PBE predicts that MgHfO3 [R32] has a mean electron mass of 0.65 m_e.
LDA predicts that orthorhombic K2Se3 [Cmc21] (ε_biax = -3% in the (010) plane, all other strains zero) has a mean electron mass of 0.55 m_e.